Q: What does r2SCAN meta-GGA give for Ag₃CuS₂ (I4₁/a, no. 88)?
A: The density ρ is 6.49 g/cm³, the energy above the lowest-energy combination of other phases is 13 meV per atom and the cohesive energy (E_coh) is 3.21 eV atom⁻¹.
In experiments on Ag3CuS2 (jalpaite, I41/amd), the density is 6.827 g/cm³ (calculated from X-ray cell).

Task: estimate the DD-RSH-CAM, as a correction to r2SCAN result for the Ca₄Ta₂O₉(0001) surface (P-3c1, no. 165).
Answer: ionisation energy (DD-RSH-CAM) 5.62 eV and DD-RSH-CAM electron affinity -2.37 eV

Q: What does r2SCAN meta-GGA give for a neutral O vacancy in ErRuAsO (P4/nmm) (remark: 4f moments left out)?
A: The change in net magnetic moment per vacancy is 1.07 μB.

Task: estimate the r2SCAN meta-GGA result for Rh2Cu (P-3m1).
Answer: density ρ 11.35 g/cm³, energy above the lowest-energy combination of other phases 48 meV per atom, cohesive energy (E_coh) 4.88 eV atom⁻¹ and density of states at the Fermi energy 1.00 per eV per atom

Q: What does r2SCAN+rVV10 give for the TaSe₇F₄₈(02-21) surface (R-3, no. 148) (remark: may be polar)?
A: The surface energy σ is 0.08 J/m^2.

Q: What does r2SCAN+U give for NbVO₄ (P2₁/c, no. 14)?
A: The density ρ is 5.31 g/cm³ and the energy above the lowest-energy combination of other phases is 19 meV per atom.

Task: estimate the r2SCAN+rVV10 result for a neutral silicon vacancy in Li₂SiS₃ (Cmc2₁, no. 36).
Answer: change in net magnetic moment per vacancy 0.00 μB

Task: estimate the r2SCAN meta-GGA result for CuInO3 (R3m).
Answer: E_form -1.15 eV atom⁻¹

Task: estimate the r2SCAN meta-GGA result for the Zr₈C₂O(001) surface (C2/m, no. 12).
Answer: electron work function 3.79 eV

Task: estimate the r2SCAN+rVV10 result for the (12-31) surface of Y2Ni12As7 (P-6) (no spin).
Answer: surface energy σ 1.46 J/m^2

Q: What does r2SCAN meta-GGA give for magnesium chromate (MgCrO₄) (Cmcm, no. 63)?
A: The density ρ is 3.23 g/cm³, the energy above the lowest-energy combination of other phases is -81 meV per atom and the cohesive energy (E_coh) is 5.02 eV atom⁻¹.

Q: What does r2SCAN meta-GGA give for LuCoO3 perovskite (Pnma)?
A: The G is 114 GPa and the Young's modulus is 294 GPa.